Computed values

cubic Cu<sub>3</sub>MgCo<sub>4</sub>O<sub>12</sub> (Im-3) | r2SCAN+U | nearest-neighbour Cu–O distance 1.83 Å | nearest-neighbour Co–O distance 1.88 Å | nearest-neighbour Mg–O distance 2.47 Å
orthorhombic Ca<sub>3</sub>Ni<sub>6</sub>Sb<sub>5</sub> (Pmmn) | r²SCAN | nearest-neighbour Ni–Sb distance 2.51 Å | Ni–Ni nearest-neighbor distance 2.52 Å | nearest-neighbour Ca–Ni distance 3.15 Å | nearest-neighbour Ca–Sb distance 3.17 Å
hexagonal VIr<sub>3</sub> (P6<sub>3</sub>/mmc) | r²SCAN | nearest-neighbour V–Ir distance 2.67 Å
trigonal V<sub>2</sub>W<sub>3</sub>Cr<sub>4</sub> (P-3m1) | r²SCAN | nearest-neighbour V–Cr distance 2.54 Å | nearest-neighbour W–Cr distance 2.56 Å
Y3MgFe8 (R3m) | r²SCAN | Fe–Fe nearest-neighbor distance 2.54 Å | nearest-neighbour Y–Fe distance 2.95 Å | nearest-neighbour Mg–Fe distance 2.98 Å
monoclinic NaClO<sub>2</sub> (C2/c) | r²SCAN | nearest-neighbour Cl–O distance 1.57 Å | nearest-neighbour Na–O distance 2.39 Å
rhombohedral Sc<sub>2</sub>Ni<sub>3</sub>Ru (R-3m) | r²SCAN | Ni–Ni nearest-neighbor distance 2.42 Å | nearest-neighbour Ni–Ru distance 2.51 Å | nearest-neighbour Sc–Ru distance 2.85 Å
monoclinic LaMoO<sub>4</sub> (C2/c) | r2SCAN+U | nearest-neighbour Mo–O distance 1.86 Å | nearest-neighbour La–O distance 2.43 Å
hexagonal PaPt<sub>2</sub>Al (P6<sub>3</sub>/mmc) | r²SCAN | nearest-neighbour Pt–Al distance 2.64 Å | nearest-neighbour Pa–Pt distance 2.95 Å
cubic Ba<sub>2</sub>ZnPaO<sub>6</sub> (Fm-3m) | r²SCAN | nearest-neighbour Zn–O distance 2.08 Å | nearest-neighbour Pa–O distance 2.14 Å | nearest-neighbour Ba–O distance 2.98 Å
trigonal Rb<sub>3</sub>Na<sub>2</sub>CuF<sub>9</sub> (P-3m1) | r²SCAN | nearest-neighbour Cu–F distance 1.88 Å | nearest-neighbour Na–F distance 2.22 Å | nearest-neighbour Rb–F distance 2.96 Å
triclinic C<sub>12</sub>H<sub>16</sub>F<sub>6</sub>N<sub>2</sub>O<sub>4</sub>V<sub>2</sub> (P-1) | r2SCAN+rVV10 | nearest-neighbour H–O distance 0.98 Å | nearest-neighbour N–H distance 1.05 Å | nearest-neighbour H–C distance 1.08 Å | C–C nearest-neighbor distance 1.35 Å | nearest-neighbour H–F distance 1.60 Å | nearest-neighbour V–O distance 1.60 Å
rhombohedral NaPbSI (R3m) | r2SCAN+rVV10 | nearest-neighbour Pb–S distance 2.85 Å | nearest-neighbour Na–S distance 2.94 Å | nearest-neighbour Na–I distance 3.17 Å
monoclinic Ca<sub>3</sub>Cu<sub>3</sub>Ga<sub>8</sub> (C2/m) | r²SCAN | nearest-neighbour Cu–Ga distance 2.46 Å | Ga–Ga nearest-neighbor distance 2.62 Å | nearest-neighbour Ca–Ga distance 2.99 Å
C2H6N10 (P-1) | r2SCAN+rVV10 | nearest-neighbour H–N distance 1.02 Å | nearest-neighbour C–H distance 1.08 Å | nearest-neighbour C–N distance 1.29 Å | N–N nearest-neighbor distance 1.31 Å
tetragonal RaLaCuO<sub>2</sub>(BO<sub>3</sub>) (P4bm) | r2SCAN+U | nearest-neighbour B–O distance 1.38 Å | nearest-neighbour Cu–O distance 1.97 Å | nearest-neighbour La–O distance 2.53 Å | nearest-neighbour Ra–O distance 2.84 Å
monoclinic FeCoSi<sub>2</sub> (P2<sub>1</sub>) | r²SCAN | nearest-neighbour Fe–Si distance 2.26 Å | nearest-neighbour Co–Si distance 2.28 Å
tetragonal YCo<sub>2</sub>P<sub>2</sub> (P4/nmm) | r²SCAN | nearest-neighbour Co–P distance 2.20 Å | nearest-neighbour Y–P distance 2.94 Å
tetragonal CaPtP (I4<sub>1</sub>md) | r²SCAN | nearest-neighbour Pt–P distance 2.33 Å | nearest-neighbour Ca–Pt distance 3.08 Å
orthorhombic Ba(AsF<sub>6</sub>)(BF<sub>4</sub>) (Pnma) | r²SCAN | nearest-neighbour B–F distance 1.40 Å | nearest-neighbour As–F distance 1.71 Å | nearest-neighbour Ba–F distance 2.61 Å
monoclinic C<sub>2</sub>H<sub>9</sub>Cl<sub>2</sub>N<sub>5</sub> (P2<sub>1</sub>/c) | r2SCAN+rVV10 | nearest-neighbour H–N distance 1.01 Å | nearest-neighbour C–N distance 1.31 Å | nearest-neighbour H–Cl distance 2.06 Å
ThSe (Pm-3m) | r²SCAN | nearest-neighbour Th–Se distance 3.17 Å
triclinic Ga<sub>3</sub>V<sub>8</sub>Mo<sub>4</sub>S<sub>24</sub> (P1) | r²SCAN | nearest-neighbour V–S distance 2.27 Å | nearest-neighbour Ga–S distance 2.28 Å | nearest-neighbour Mo–S distance 2.32 Å
triclinic C<sub>23</sub>H<sub>14</sub>O<sub>3</sub> (P-1) | r2SCAN+rVV10 | nearest-neighbour C–H distance 1.08 Å | nearest-neighbour C–O distance 1.22 Å | C–C nearest-neighbor distance 1.35 Å
C6H13N3O9S2 (P-1) | r2SCAN+rVV10 | nearest-neighbour H–N distance 1.03 Å | nearest-neighbour H–O distance 1.03 Å | nearest-neighbour C–H distance 1.08 Å | nearest-neighbour C–O distance 1.22 Å | C–C nearest-neighbor distance 1.38 Å | nearest-neighbour O–S distance 1.44 Å
monoclinic BaCuCl<sub>3</sub> (P2<sub>1</sub>/c) | r2SCAN+rVV10 | nearest-neighbour Cu–Cl distance 2.19 Å | nearest-neighbour Ba–Cl distance 3.11 Å
rhombohedral Y<sub>2</sub>ScVO<sub>6</sub> (R3) | r2SCAN+U | nearest-neighbour V–O distance 2.01 Å | nearest-neighbour Sc–O distance 2.05 Å | nearest-neighbour Y–O distance 2.23 Å
rhombohedral ordered Sr<sub>2</sub>PI<sub>0.5</sub>Br<sub>0.5</sub> (R-3m) | r2SCAN+rVV10 | nearest-neighbour Sr–P distance 3.00 Å | nearest-neighbour Sr–Br distance 3.34 Å | nearest-neighbour Sr–I distance 3.51 Å
Mg6AgSn5 (Cmmm) | r²SCAN | nearest-neighbour Mg–Ag distance 2.95 Å | nearest-neighbour Mg–Sn distance 3.00 Å
monoclinic TbHoSi<sub>2</sub>O<sub>7</sub> (C2) | r²SCAN | nearest-neighbour Si–O distance 1.62 Å | nearest-neighbour Ho–O distance 2.24 Å | nearest-neighbour Tb–O distance 2.26 Å
triclinic Y<sub>4</sub>Cu<sub>7</sub>O<sub>16</sub> (P-1) | r²SCAN | nearest-neighbour Cu–O distance 1.79 Å | nearest-neighbour Y–O distance 2.21 Å
C16H16BrF3O2 (P21) | r2SCAN+rVV10 | nearest-neighbour C–H distance 1.08 Å | nearest-neighbour C–O distance 1.20 Å | C–C nearest-neighbor distance 1.34 Å | nearest-neighbour C–F distance 1.34 Å | nearest-neighbour C–Br distance 1.90 Å